{"compound": "a Si dangling bond (backed by three O) with P in place of the Si near the interface of SiO2 on the polar faces of 4H-SiC", "system": "4.6 Å into the amorphous SiO2 from interface 1, the Si face, (0001), of 4H-SiC against SiO2", "method": "HSE", "remark": "one site in one model; this method missed its lab check", "isotropic P-31 hyperfine coupling of the atom with the largest spin density, charge state +1 [MHz]": 2788.3}